Simulation summary

Formula  Space group  System  Theory  Surface formation energy [J m-2]
TaWO4  Cmmm, orthorhombic  (010) facet, 14.2 Å thick layer  GGA-PBE  1.2